Calculated properties

Li2Cu2Br5 (space group P-1); r²SCAN+rVV10; electron effective mass m* 4.30 m0